[r²SCAN+rVV10] amorphous TiSi2O6, one N2 molecule, at one cell's bottleneck, in a ring of 1 Ti, 7 Si and 8 O atoms, centred 1.7 Å from the nearest atom of the undisturbed glass, closest contact N to O 2.64 Å (remark: a learned potential made the glass): hop length = 6.3 Å, maximum displacement of any glass atom between the initial and final states of the hop = 0.7 Å, activation energy for that single hop out of the shallower well (coarser computational settings) = 1.08 eV, saddle-point energy of that single hop relative to its lower-energy endpoint (lower-precision settings) = 1.27 eV
[r²SCAN with semicore states] amorphous In-Ga-Zn oxide (In:Ga:Zn = 5:1:6), O atom (bonded to 3 In and 1 Ga at 1.88 to 2.34 Å), defect-free, quenched sample 7 (remark: such values missed their lab check; a learned potential made the glass): C_Q (e²qQ/h) of ¹⁷O = 3.56 MHz
[HSE06 on r²SCAN geometries] antimony(III) telluride, Te primary knock-on atom (PKA), tetradymite structure, 3-fold coordinated by Sb, 140-atom supercell at 0 K, r2SCAN+rVV10 lattice constants, recoil ~3° from [11-20] and 42° from a bond direction, impact parameter 0.2 Å with the Te atom 4.3 Å ahead, single trajectory at 8.29 eV recoil energy (remark: not checked against measurements): trajectory's peak potential energy above that of the defect-free crystal = 5.61 eV
[rev-vdW-DF2] pristine Mo(110), band of the symmetric Si-C stretch of CH3 bonded to Mo and Si (one mode per cell) at the reacting site after the step SiMe3(NMe2) → SiMe3* + NMe2*, cell area 1.1 nm² (remark: the product may have lower forms): mean length of the bonds involved in the stretch = 1.932 Å
[HSE06 on r²SCAN geometries] amorphous In-Ga-Zn oxide (In:Ga:Zn = 10:1:1), defect-free (remark: such values missed their lab check, which had only other elements; a learned potential made the glass): mean absolute C_Q(¹¹⁵In), avg. of 7 quenched samples = 212 MHz, mean absolute ¹¹⁵In quadrupolar coupling constant C_Q (minimum of 7 quenched samples) = 201 MHz, largest site-averaged ¹¹⁵In C_Q magnitude among 7 quenched models = 225 MHz, 1σ spread in mean magnitude of C_Q for ¹¹⁵In between 7 independently quenched samples = 9 MHz
[hybrid DFT (HSE06)] hexagonal lanthana in P-3m1, trigonal, nearest-neighbor Zr_La–Si_La pair, lowest-energy configuration for each charge state (remark: not checked against measurements): P_min (q = +2, E_F at VBM), lowest principal value of the elastic dipole tensor P_ij (P > 0 for expansion) = -19.8 eV, intermediate principal double-force moment of the defect (elastic dipole, positive = expansive), charge +2, Fermi level at the top of the valence band = -16.1 eV, largest elastic dipole eigenvalue at charge +2, Fermi energy at the valence-band maximum (positive if the lattice expands) = 4.7 eV
[DFT (r2SCAN)] gold(110) in Fm-3m, cubic, slab thickness 16.0 Å, stepped cleavage surface, lateral cell dimensions 2.92 × 8.25 Å, Au at depth 2.42 Å from the uppermost atom: q_Bader = -0.02 e, minimum Au-Au distance = 2.81 Å
[rev-vdW-DF2//r²SCAN+rVV10] clean InP(110), reaction Te (adatom) + P (top layer) → Te (top layer) + P (adatom) (an adatom's exchange into the top layer), 1.47 nm² cell (remark: not checked against measurements): ΔE‡ = 0.90 eV, activation energy of the reverse reaction = 0.69 eV
[DFT (r2SCAN)] amorphous Ga-Zn oxide (Ga:Zn = 2:1), Ga atom (bonded to 4 O and 1 H; to 5 O without the defect; 1.75 Å from the defect) at an O vacancy holding two H (charge +2; as one H on metal and a hydroxyl; the missing O was bonded to 2 Ga and 1 Zn; nearest metals Ga at 1.8 Å, Ga at 1.9 Å, Zn at 3.2 Å, Ga at 3.4 Å and Ga at 3.5 Å) (remark: not checked against measurements; a learned potential made the glass; without the cell's charged background, about 0.2 eV higher per unit of positive charge; with the core hole its sign may differ): ΔE_B(Ga 1s, initial state) with respect to the pristine-film Ga average = 0.79 eV, initial-state ΔBE(Ga 1s) vs. the same atom without the defect = 0.74 eV
[DFT-PBEsol] a-SiO2 with 4.1 surface OH sites per nm², band of the Ru-C stretch of CH bonded to two C and Ru (the higher in wavenumber of 2 such; 2 modes per cell) at the reacting site before the step O-H* + O-Ru(EtCp)* → (O)2Ru* + EtCpH (earlier: Ru(EtCp)(dmpd) binds at O-H and loses dmpd as Hdmpd; dmpd = 2,4-dimethylpentadienyl), cell area 1.5 nm² (remark: such values missed their lab check in r2SCAN+rVV10; one small patch, and a learned potential made the glass; less sure, as it couples to atoms that were held): intensity-weighted mean harmonic frequency = 496 1/cm
[r²SCAN ΔSCF on r²SCAN+rVV10 geometries] GaN(10-10) (clean surface), surface Ga atom (bonded to 3 N, and to P of the adsorbate; 0.1 Å below the adsorbate-free surface's top heavy atom) beside intact adsorbed PH3, coverage = 1.01/nm2 (remark: its lab check passed, but had no case like this): gallium 2p3/2 core-electron binding energy shift (ΔCEBE) from the same level in the substrate = 0.39 eV, initial-state contribution to the Ga 2p3/2 core-level shift relative to the substrate peak = 0.38 eV, Ga 2p3/2 core-level shift from the substrate line (final-state part only) = 0.01 eV
[r²SCAN ΔSCF] gallium arsenide, nearest-neighbor H_i–Se_As pair, charge 0, atom: Se with 3 Ga at 2.49 Å, part of the defect (remark: such values missed their lab check, which had only other elements; one k-point can split like atoms by about 0.3 eV): Se 3d core-level shift with respect to Se_As in the +1 charge state = -0.68 eV, initial-state term of ΔE_B(Se 3d) (reference: Se on the As site, defect charge +1) = -0.75 eV, final-state contribution to the Se 3d core-level shift relative to Se on the As site in charge state +1 = 0.07 eV
[DD-r²SCAN] monoclinic gallium(III) oxide, Mo_Ga, gallium site having 6 oxygen neighbours, mean distance 2.00 Å, excess of spin-up over spin-down worth 2 μB at charge +1 and 3 μB at charge 0: (+/0) charge transition level above the VBM = 3.63 eV, (+/0) charge transition level below the CBM = 1.91 eV
[ωB97X-D3(BJ)] transition state of the gas-phase ligand metathesis of Si(CH2CH3)(CH3)3 with Zn(C2H5)2 yielding Si(CH2CH3)2(CH3)2 and Zn(C2H5)(CH3), via the spin-singlet route: distance between the Zn and C atoms of the bond being made = 2.09 Å, MBO of the forming Zn–C bond = 0.66
[r²SCAN+rVV10 on r²SCAN geometries] an extra Ti atom in amorphous HfO2, charge +2, Fermi level at mid-gap, mean over cells' lowest sites (remark: not checked against measurements; a learned potential made the glass; an electronic state is unsure; the glass settled further in some cells): insertion energy relative to bulk Ti = -2.15 eV, solution energy relative to a free titanium atom = -7.03 eV
[a mean-field microkinetic model on RPBE//rev-vdW-DF2 (worse than guessing on published processes)] ZrI4/AlI3/H2 thermal ALD of ZrAl3 on Al-terminated D0₂₃ ZrAl3(110), doses: 10 Pa for 2 s then 100 Pa for 10 s then 100 Pa for 10 s, with 5 s purges (remark: this model missed its lab check; saturation is unsure, as dense layers rebuild the surface; etching; that may be false, as this functional puts deposition too far uphill; the amount may depend on the film's assumed reach): net areal density of Al atoms added per cycle at 300 °C = -11 atoms/nm², net areal density of Zr atoms added per cycle at 300 °C = -3.8 atoms/nm², net areal density of Al atoms added per cycle at 400 °C = -11 atoms/nm², net areal density of Zr atoms added per cycle at 400 °C = -3.8 atoms/nm²